DFT-LDA run on cobalt nickel silicide CoNiSi₄ (space group R3̄m, #166), (112̄0) face, 5.6 Å slab finished: work function = 5.10 eV
DFT-LDA run on palladium nickel germanide PdNiGe₂ (space group Pmn2₁, #31), (100) face, 5.3 Å slab finished: work function = 4.68 eV